Crystal & Symmetry & Case & Functional & Calculated energy gap [eV] & expt. \\
\hline
GeBi$_{2}$Se$_{2}$Te$_{2}$ & R3m & - & r2SCAN0 & 0.61 & - \\
cerium sulfide CeS & Fm-3m & at the lattice parameters of LaS & DFT (LDA) & 0.00 & unstrained CeS (cubic, Fm-3m): band gap 0 eV (metallic, no gap) \\